Computed values

We ran r2SCAN meta-GGA on Ca1 Sn1 Zn1 (P6_3/mmc, hexagonal) and found that its CIELAB lightness L* is 82, its CIELAB a* (+ red, − green) is -1, its CIE b* is 11 and its C*ab is 11. When La3CoPt (P21/c) is calculated with r2SCAN meta-GGA, the average La Bader charge is 1.05 e, the average Co Bader charge is -1.14 e and the average Pt Bader charge is -2.01 e. We ran r2SCAN+U on KBaCrO4 (Pnma) and found that its spontaneous magnetization is 0.10 T. When Zn3Mn2Ta6O20 (P1) is calculated with r2SCAN+U, the per-atom electron population of the occupied Zn(3d) states is 9.9, the DOS-weighted average of E − E_VBM over occupied Zn 3d states is -5.48 eV, the per-atom electron population of the occupied Mn(3d) states is 5.1, the DOS-weighted average of E − E_VBM over occupied Mn 3d states is -2.31 eV, the per-atom electron population of the occupied Ta(5d) states is 2.3 and the DOS-weighted average of E − E_VBM over occupied Ta 5d states is -5.15 eV.